Task: estimate the r2SCAN+rVV10 result for RbRuO<sub>3</sub> (space group Pm-3m).
Answer: volume per atom 12 Å³/atom

Task: estimate the DFT-PBE result for CeCo2B6 (space group #71).
Answer: volume per atom 9 Å³/atom

Task: estimate the DFT-r2SCAN result for VMo<sub>4</sub>AlB<sub>2</sub> (space group I4/mcm).
Answer: volume per atom 12 Å³/atom

Q: What does r2SCAN+rVV10 give for RbCu<sub>3</sub>O<sub>4</sub> (space group P4/mmm)?
A: The volume per atom is 15 Å³/atom.